Computed values

| formula | symmetry | case | theory | CBM depth below vacuum [eV] |
|---|---|---|---|---|
| Ca4N2ClI | R-3m | (11-20) surface, 3.7 Å film | HSE06 | 1.62 |